PbMgS2 [No. 156]
functional: DFT (PBEsol)
density: 4.432 g/cm³
mean distance to the nearest neighbour: 2.538 Å
lattice constant a: 4.076 Å
lattice constant c: 7.699 Å
mean distance from the Mg site to its 4 nearest neighbours: 2.467 Å